diamond-cubic Ge (Fd-3m), Au on Ge's site, at the measured lattice, charge -2, spin 1/2, about Cs symmetry, nucleus: Ge with 4 Ge at 2.43 to 2.46 Å, 6.12 Å from the atom with the most spin by r²SCAN on HSE06 geometries (remark: sensitive to the k-mesh; the isotropic part lacks core polarization) => isotropic ⁷³Ge hyperfine coupling a -8.34 MHz, axial ⁷³Ge hyperfine coupling b (A∥ = a + 2b) -0.99 MHz